[OFR2] CsAgCdTe2 (I-4m2): conduction-band effective mass = 0.18 m_e
[r2SCAN] In6Te2SeS12 (I4/m): conduction-band effective mass = 0.32 m_e
[SCAN] KIBr2 (R-3m): conduction-band effective mass = 0.73 m_e
[HSE06] PdTeO3 (P21/m), sheet, 1 layer: conduction-band effective mass = 1.23 m_e